First-principles data

compound & symmetry & system & theory & remark & result \\
\hline
rhodochrosite (MnCO3) & - & - & WC & not the ground state & net spin moment 1.00 μB/atom \\
Al2PAs & P-4m2 & - & HSE06@PBE & - & calculated electronic band gap 1.91 eV \\
InGaTe2 & - & sheet, two layers, parallel, Te over Te & PBEsol+D3 & - & binding energy per unit area between the two layers 0.191 J m⁻² \\
TiCo$_{2}$Al & P4/mmm, #123 & - & PBE & - & atomic volume 12.5 Å³ per atom \\
Zr$_{2}$CN & C2/m, #12 & - & r2SCAN & - & density of electronic states g(E) within roughly 0.4 eV on either side of the Fermi level 0.242 states/eV per atom \\
MoTe$_{2}$ & - & sheet, bilayer, parallel stacking, Te over Te & LDA & - & electron affinity (EA) 4.03 eV \\
YbTlSSe & R3m, #160 & - & PBEsol & doubtful & enthalpy of formation -1.21 eV per atom \\
SbAsSSeI$_{2}$ & Pm, #6 & 1:1 superlattice & LDA & doubtful: it includes the strain energy of another functional's geometry & enthalpy of formation -0.44 eV per atom \\